| Compound | Symmetry | Case | Method | Theoretical band gap [eV] |
|---|---|---|---|---|
| PdPt3Si4 | Pm | - | AM05 | 0.00 |
| orthorhombic Ba<sub>5</sub>ZnIn<sub>2</sub> | Pbam | (010) surface plane, 21.2 Å film | HSE06 | 0.00 |
| rhombohedral Mg<sub>2</sub>STe | R3m | (11-20) surface plane, 6.4 Å film | PBEsol+SOC | 2.25 |
| hexagonal germanium carbide | P-6m2 | (11-20) surface plane, 4.8 Å film | PBEsol | 0.00 |
| hexagonal RuIr<sub>3</sub> | P6<sub>3</sub>/mmc | - | optB88-vdW | 0.00 |
| Ca<sub>2</sub>Ni<sub>2</sub>Ge | - | thin (100)-oriented layer, about 9 Å thick (on the ordered crystal's own axes), with Li for the outermost Ca | HSE03 | 0.00 |
| Bi3AsSe3 | P21/m | (010) surface, 8.4 Å film | LDA | 0.57 |
| trigonal K<sub>2</sub>CuCoH<sub>6</sub> | P-3m1 | (11-20) surface plane, 8.3 Å film | HSE06 | 2.17 |
| tetragonal Hf<sub>5</sub>NbIn<sub>2</sub> | I4/mmm | - | HSE06 | 0.00 |
| tetragonal Ni<sub>5</sub>Ga<sub>4</sub>Al | P4/mmm | - | HSE12s | 0.00 |
| monoclinic SnGe<sub>4</sub>STe<sub>2</sub>Se<sub>2</sub> | Pm | - | WC | 0.00 |
| monoclinic Al<sub>6</sub>PAs<sub>5</sub> | C2 | (100) surface plane, 17.9 Å film | HSE06 | 1.62 |
| Mn3C2 | R-3c | (0001) surface, 4.4 Å film | PBEsol+DMFT | 0.00 |
| orthorhombic TaCo<sub>2</sub>B<sub>4</sub> | Immm | - | optB86b-vdW | 0.00 |
| Sr2Sn2Bi | Cmmm | (110) surface, 4.4 Å film | r2SCAN+SOC | 0.00 |
| monoclinic CaPb<sub>2</sub>SnTe<sub>3</sub>S | Pm | - | HSE06 | 1.08 |
| rhombohedral Mg<sub>2</sub>Pb<sub>2</sub>SnS<sub>5</sub> | R3m | (11-20) surface plane, 5.9 Å film | HSE06 | 1.28 |
| TiSTe | P2/m | - | HSE06+D3(BJ) | 0.00 |
| CdZn2O3 | Fmmm | - | r2SCAN | 0.48 |
| Hf2STe3 | P-3m1 | - | r2SCAN+D3(BJ) | 0.00 |
| monoclinic HgZn<sub>2</sub>Te<sub>3</sub> | Cc | (010) surface plane, 13.2 Å film | PBEsol | 1.09 |
| monoclinic HfSn<sub>3</sub>S<sub>5</sub>Se<sub>3</sub> | Pm | - | r2SCAN+D3(BJ) | 0.64 |
| Hf2TaNi | P4/mmm | - | LDA | 0.00 |
| CsPdTe | C2/m | (010) surface, 4.6 Å film | LDA | 0.19 |